LaMnNi4 in Cmmm, #65 by r2SCAN + SOC => orbital contribution to the La magnetic moment with spins oriented along the a axis -0.008 μ_B, orbital contribution to the Mn magnetic moment with spins oriented along the a axis 0.018 μ_B, orbital moment μL of La for spins parallel to the c axis -0.008 μ_B, orbital moment μL of Mn for spins parallel to the c axis 0.012 μ_B